Computed values

compound; space group; theory; remark; result
monoclinic W2Ta2Ti2C3; #12; DFT-PBEsol; doubtful; N(E) within ~0.2 eV of E_F 0.346 states/eV per atom
tetragonal Mo5W4Nb; #123; WC; doubtful; N(E) within ~0.2 eV of E_F 0.612 states/eV per atom
tetragonal Al6PdCa; #123; DFT-PBEsol; -; N(E) within ~0.2 eV of E_F 0.295 states/eV per atom
tetragonal BiIn2Te; #123; hybrid DFT (HSE06); -; "N(E) within ~0.2 eV of E_F 0.316 states/eV per atom; Fermi-surface average of v_F 10.95 10⁵ m/s; Hill shear modulus 22.48 GPa; E_Hill 58.35 GPa; second-order elastic constant C11 73.80 GPa; second-order elastic constant C12 49.92 GPa"